DFT results

| crystal | case | functional | remark | mean length of the stretching bonds [Å] |
|---|---|---|---|---|
| Q³ α-cristobalite SiO2(101) surface (4.9 SiOH nm⁻²) | band of the O-H stretch of hydrogen-bonded OH bonded to Hf and Si (one mode per cell) at the reacting site after the step O-SiMe3* + HfCl4 → O-HfCl3* + SiMe3Cl (earlier: SiMe3(NMe2) binds at O-H and loses NMe2 as HNMe2), 1.6 nm² cell | PBEsol | the product may have lower forms | 0.997 |